First-principles data

[SevenNet-0 (machine-learned potential)] L12 VPd3, Ni at the Pd position, 1 in every 24 substituted: substitution energy E_sub = 0.23 eV
[PBEsol] HfZrV4 [#216], Ti at the Hf position, 1 in every 4 substituted: substitution energy E_sub = 0.20 eV
[r²SCAN] LaCu6In6 [#12], Ni at the Cu position (site 1 of 2), 1 in every 12 substituted: substitution energy E_sub = -0.08 eV
[r²SCAN+rVV10+SOC] Nb3Te4 [#176], I at the Te position (6-fold site), 1 in every 16 substituted (remark: doubtful: it includes the strain energy of another functional's geometry): substitution energy E_sub = 0.44 eV
[SevenNet-0 (machine-learned potential)] AuAgIn4 [#123], Cd at the Ag position, 1 in every 4 substituted: substitution energy E_sub = 0.18 eV
[HSE06] Cs2PbCrCl6 [#87], Ag at the Pb position, 1 in every 4 substituted (remark: doubtful: it includes the strain energy of another functional's geometry): substitution energy E_sub = 1.08 eV
[PET-OMAD-S (machine-learned potential)] Sn5Ge8C [#8], Pb at the Sn position (site 5 of 5), 1 in every 15 substituted: substitution energy E_sub = 0.62 eV
[r²SCAN] HfTi3N4 [#139], C at the N position (next to 1 Hf and 5 Ti), 1 in every 16 substituted: substitution energy E_sub = 1.48 eV
[HSE06] Ga7Te10 [R32], Cd substituting for Te (site 1 of 5), 1 in 20 (remark: doubtful: it includes the strain energy of another functional's geometry): substitution energy E_sub = 2.93 eV
[r²SCAN] A15 Ta3Sn, W at the Sn position, 1 in every 8 substituted: substitution energy E_sub = -0.18 eV
[HSE06] TaPd2 [#71], Pt at the Pd position, 1 in every 18 substituted: substitution energy E_sub = -0.61 eV
[r²SCAN] In8P5As3 [Cm], Pb substituting for In (site 5 of 6), 1 in 16 (remark: doubtful): substitution energy E_sub = 1.48 eV
[rVV10] Ta2WMoSe8 [#187], P at the Se position (site 2 of 4), 1 in every 32 substituted: substitution energy E_sub = 1.07 eV
[r²SCAN+rVV10] PbZr3O7 [#11], F at the O position (site 6 of 7), 1 in every 28 substituted (remark: doubtful: it includes the strain energy of another functional's geometry): substitution energy E_sub = 1.75 eV
[OFR2] wurtz-stannite MgCu2SiS4, Ga at the Mg position, 1 in every 4 substituted (remark: doubtful: it includes the strain energy of another functional's geometry): substitution energy E_sub = 2.67 eV
[BEEF-vdW] 3R-NbSe2, S at the Se position (site 1 of 2), 1 in every 32 substituted (remark: doubtful: it includes the strain energy of another functional's geometry): substitution energy E_sub = -0.48 eV
[PBEsol] Ba2Au [#164], Cd at the Au position, 1 in every 9 substituted: substitution energy E_sub = 1.40 eV
[r²SCAN] CaTiO3 [#74], As at the O position (4-fold site), 1 in every 24 substituted: substitution energy E_sub = 8.64 eV
[PBEsol] La2Ir5B4 [Fmmm], Ru substituting for Ir (site 2 of 3), 1 in 15: substitution energy E_sub = 0.01 eV
[PBEsol+D3(BJ)] C [#227], Sb at a substitutional site, 1 in every 32 substituted: substitution energy E_sub = 14.17 eV
[r²SCAN+SOC] La3Ru2Sn7 [#10], As at the Sn position (site 2 of 4), 1 in every 14 substituted (remark: doubtful: it includes the strain energy of another functional's geometry): substitution energy E_sub = -0.47 eV
[mBEEF] InGa5AlSb7 [#8], Se at the Sb position (site 4 of 7), 1 in every 21 substituted (remark: doubtful: it includes the strain energy of another functional's geometry): substitution energy E_sub = 0.12 eV
[HSE06] MgSnO2 [Pmm2], Ge substituting for Sn (site 1 of 2), 1 in 6 (remark: doubtful: it includes the strain energy of another functional's geometry): substitution energy E_sub = 0.46 eV
[r²SCAN+SOC] ScGe2 [#63], As at the Ge position (next to 2 Ge and 6 Sc), 1 in every 36 substituted (remark: doubtful: it includes the strain energy of another functional's geometry): substitution energy E_sub = -0.63 eV
[LDA] LaZnSi [#187], Au at the Zn position, 1 in every 8 substituted (remark: doubtful: it includes the strain energy of another functional's geometry): substitution energy E_sub = -0.57 eV
[AM05] LaCoBN [#129], C at the B position, 1 in every 8 substituted (remark: doubtful: it includes the strain energy of another functional's geometry): substitution energy E_sub = 0.88 eV
[PBEsol] B2 TmCd, Sn at the Cd position, 1 in every 16 substituted (remark: doubtful): substitution energy E_sub = -0.86 eV
[MACE-MPA-0 (machine-learned potential)] CdAs2 [#98], vanadium at the Cd position, 1 in every 16 substituted: substitution energy E_sub = 1.22 eV
[mBEEF] Ta3Ir [#223], Hf at the Ta position, 1 in every 24 substituted (remark: doubtful: it includes the strain energy of another functional's geometry): substitution energy E_sub = 0.01 eV
[HSE06] Hf2Ge [P-62m], Zr substituting for Hf (11-fold site), 1 in 18: substitution energy E_sub = -0.30 eV
[PBEsol] Zr2TiSn [#123], Hf at the Zr position, 1 in every 16 substituted: substitution energy E_sub = 0.18 eV
[rVV10] CdI2-type SiS2 [#164], Ir at the Si position, 1 in every 9 substituted (remark: doubtful): substitution energy E_sub = 0.25 eV